Ag3/Ru(0001), lowest flat-lying form; r²SCAN+rVV10 (remark: the program warned about an electronic state); shortest Ag-Ag distance within the cluster 2.84 Å; shortest distance to a surface Ru atom 2.73 Å; net Bader charge on the cluster 0.03 e; net Hirshfeld spin moment on the cluster 0.0 μB; adhesion energy against the free cluster frozen in this shape (positive if bound) 6.74 eV
hexagonal Al-Y compound Al3Y (P63/mmc, no. 194), oxygen interstitial (O_i); RPBE (remark: not checked against measurements); formation energy relative to that of O's most stable site (extreme Al-rich limit, where a native defect costs no energy) 0.00 eV; formation energy relative to that of O's most stable site (extreme Y-rich limit, where a native defect costs no energy) 0.00 eV; formation energy relative to that of O's most stable site (chemical potentials midway between their two extremes) 0.00 eV
amorphous SiO2 with 4.1 Si-CH3 per nm², C atom (bonded to 3 H and O; C-O 1.42 Å; one of 2 alike) of intact adsorbed Hf(OMe)4, coverage 0.69 per nm²; r²SCAN on r²SCAN+rVV10 geometries (remark: one small patch, and a learned potential made the glass); Bader charge of C (ground state) 0.57 e; Bader charge of C (with the core hole, counting its charge) -0.56 e; adsorbate's gain of Bader electrons with the core hole (which overstates the charge transfer) 0.10; range of the initial-state C 1s shifts over the like atoms (highest less lowest) 0.22 eV
amorphous HfO2 with 6.7 OH per 100 Å² of surface, (cyclopentadienyl)tris(dimethylamido)hafnium adsorbed on a full inhibitor layer of butyltrihydroxysilane (bound by Si(nBu)(OH)3 + OH* → SiC4H11O3* + H2O; 4.2 per nm²), 1.19 nm² cell; rev-vdW-DF2//r²SCAN+rVV10 (remark: not checked against measurements; one patch of a glass that a learned potential made; the reference layer relaxed to a lower form); molecular adsorption energy (negative if bound) -0.66 eV